r2SCAN+SOC gives In1 Rh2 Zn1 [Fm-3m, no. 225] a DOS near E_F (about ±0.2 eV) of 0.312 states/eV per atom. r2SCAN+rVV10 predicts that Al1 Cu2 Pt1 [F-43m, no. 216] has a DOS near E_F (about ±0.2 eV) of 0.302 states/eV per atom and a mean magnitude of the group velocity on the Fermi surface of 10.64 10⁵ m/s.